Yb2CuGe6 [Amm2] was studied in DFT (r2SCAN), where its absorptive part of the interband relative permittivity at 3 eV equals 15 and its absorptive part of the interband relative permittivity at 5 eV equals 8.4.

tetragonal MnRhCuZn intermetallic [#119] was studied in DFT (r2SCAN), where its absorptive part of the interband relative permittivity at 3 eV equals 15 and its absorptive part of the interband relative permittivity at 5 eV equals 6.5.

Within DFT (r2SCAN), Pt3In4 [R-3m] (remark: metallic, and in good metals electrons carry most of the heat) is found to have a bulk modulus divided by modulus of rigidity of 5.41, a compressional wave velocity of 3.46 km/s, a shear-wave speed cs of 1.33 km/s, an average elastic wave velocity vm of 1.51 km/s, a Debye temperature θD of 163 K and an amorphous limit of the lattice thermal conductivity of 0.45 W m-1 K-1.

Within DFT (r2SCAN), Li2SiO3 [Cmc21] is found to have a c-axis electron effective mass of 0.52 mₑ, an electron m* (∥ b) of 0.56 mₑ and an electron effective mass along the a axis of 0.63 mₑ.

tetragonal SrPdAuSi2 (strontium palladium gold silicide) [#119] was studied in DFT (r2SCAN), where its strontium 4d density of states at the Fermi energy per eV per strontium atom equals 0.42, its palladium 4d density of states at the Fermi energy per eV per palladium atom equals 0.32, its gold 5d density of states at the Fermi energy per eV per gold atom equals 0.14 and its silicon 3p density of states at the Fermi energy per eV per silicon atom equals 0.44.

Within DFT (r2SCAN), weberite-type Ag2MgGaF7 is found to have an average volume of silver atoms by Bader partitioning of 19.4 Å³, an average volume of magnesium atoms by Bader partitioning of 4.4 Å³, an average volume of gallium atoms by Bader partitioning of 6.4 Å³ and an average volume of fluorine atoms by Bader partitioning of 13.2 Å³.

trigonal RbAgCeCl6 (rubidium silver cerium chloride) [#163] was studied in r2SCAN+rVV10, where its atomic volume equals 32.6 A^3/atom.

Within hybrid DFT (HSE06), triclinic BaAlSi5O2N7 [#1] is found to have a computed minimum vertical gap between the valence and conduction bands of 5.73 eV and a computed Eg^SOC of 5.27 eV.

tetragonal ZrRh5P (zirconium rhodium phosphide) [#123] was studied in DFT (r2SCAN), where its formation energy equals -0.77 eV/atom.

Within r2SCAN+rVV10, monoclinic Cr2TaTe6 (chromium tantalum telluride) [#12] is found to have an average volume of chromium atoms by Bader partitioning of 11.8 Å³, an average volume of tantalum atoms by Bader partitioning of 15.6 Å³ and an average volume of tellurium atoms by Bader partitioning of 34.8 Å³.

Sc8Te4Se3S [R-3m] was studied in DFT (r2SCAN), where its number of electrons in occupied 4p states per Se atom equals 4.7, its Se 4p-band center vs. EF (occupied states) equals -5.33 eV, its number of electrons in occupied 3p states per S atom equals 4.6 and its S 3p-band center vs. EF (occupied states) equals -5.93 eV.

orthorhombic BaTm2Se4 (barium thulium selenide) [#62] was studied in r2SCAN+rVV10, where its valence-band separation Ev1 − Ev2 equals 0.03 eV.

LaIr4Zn8 [I4/mmm] was studied in DFT (r2SCAN), where its formation energy equals -0.38 eV/atom.

Within r2SCAN shifted to the HSE06 gap, La3Mg2TaO9 [P21/c] is found to have a n (λ = 589 nm, E at 17° to a) of 2.06, an index of refraction along b at a wavelength of 589 nm of 2.07 and a n at 589 nm along the indicatrix axis 42° from the crystallographic c axis of 2.08.

Within DFT (r2SCAN), tetragonal HfPdGa5 intermetallic [#123] is found to have a formation energy of -0.38 eV/atom.

A15 V3Ni was studied in DFT (r2SCAN), where its magnetic moment equals 0.00 μB/atom.